First-principles data

Calculations on CuY₂KTe₄ (space group R3m, No. 160) with r2SCAN+rVV10 yield a calculated direct gap Eg^dir of 1.27 eV. Calculations on α-tin monoselenide with r2SCAN+rVV10 yield an E_exf of 30.1 meV Å⁻² and an exfoliation energy without dispersion correction of 15.0 meV Å⁻². With the study of a defect (r2SCAN+rVV10, against HSE06's band edges), we obtain for hydrogen in an interstitial position (Hᵢ) in Bi₂RbBr₇ (space group P1̄, No. 2) a defect formation energy of interstitial hydrogen in the +1 charge state for EF at the top of the valence band of -0.65 eV and a defect formation energy for a midgap Fermi level, minimized over the allowed atomic chemical potentials of 1.20 eV. Calculations on ordered Ga₀.₅Al₀.₅Te₀.₅Se₀.₅ (space group Fmmm, No. 69) with r2SCAN+D4 yield a volume per atom of 26.7 Å3/atom. With r2SCAN, we obtain for Ni₂CaSi₂ (001) (space group I4/mmm, No. 139) (no spin) a specific surface energy of 1.41 J/m². Calculations on α-GeSe (space group Pnma) with vdW-DF3-opt2 yield a net magnetization of 0.00 μ_B/atom. Calculations on Co₂CsP₂ (space group I4/mmm, No. 139) with r2SCAN+rVV10 yield a ΔHf of -0.59 eV/atom. With PBE, we obtain for Y₂Lu₂ON₃ (space group P4/mmm, No. 123) a ρ of 8.75 g cm⁻³, an energy above the convex hull of competing phases of -1 meV per atom, a cohesive energy of 6.51 eV/atom and a density of states at the Fermi level of 0.15 per eV per atom. Calculations on PdCa₂₆S₂₇ (space group I4/mmm, No. 139) with r2SCAN yield a volume per atom of 22.9 Å3/atom. With r2SCAN, we obtain for Co₂ScSiC (space group Cmcm, No. 63) a net magnetization of 0.00 μ_B/atom. Calculations on VLi₃S₄ (space group P4̄3m, No. 215) with r2SCAN+rVV10 yield a volume per atom of 25.3 Å3/atom. Calculations on PdGe₂Te₂Se₂ (space group R3̄m, No. 166) with r2SCAN yield a net magnetization of 0.00 μ_B/atom. Calculations on Tl2AlBO4 (space group R3) with HSE06 yield a ΔHf of -1.89 eV/atom. With r2SCAN, we obtain for Pt7ThO16 (space group P-1) a volume per atom of 11.5 Å3/atom. With r2SCAN, we obtain for Mg₂Sc (space group Cmmm, No. 65) a ΔHf of -0.03 eV/atom. With r2SCAN+rVV10, we obtain for Hf₆SiBr₁₂ (space group R3̄, No. 148) a calculated direct gap Eg^dir of 0.31 eV. Calculations on Bi₃LaBa₅ (space group Fmmm, No. 69) with PBE yield a ΔHf of -0.78 eV/atom. Calculations on N2 on NaF(001) at −1% strain with CCSD(T) embedded in MP2 and periodic PBE-D3 yield a binding energy Eb of 0.0747 eV. Calculations on LuAP (space group R3c, No. 161) with r2SCAN yield a calculated E_gap of 6.07 eV. Calculations on the (001) surface of YMgPb (space group I4/mmm) with PBE yield a specific surface energy of 0.64 J/m². With r2SCAN+rVV10, we obtain for PtTc₆W (space group Fm3̄m, No. 225) a ρ of 13.91 g cm⁻³, an energy above the convex hull of competing phases of 161 meV per atom, a cohesive energy of 6.80 eV/atom and a density of states at the Fermi level of 0.98 per eV per atom. Calculations on ThTeS (space group P2₁3, No. 198) with r2SCAN+rVV10 yield a volume per atom of 31.4 Å3/atom. Calculations on half-Heusler NiYSb with r2SCAN yield a ΔHf of -0.99 eV/atom. Calculations on the (10-10) surface of Lu5Rh3 (space group P63/mcm) with PBE yield a specific surface energy of 1.19 J/m².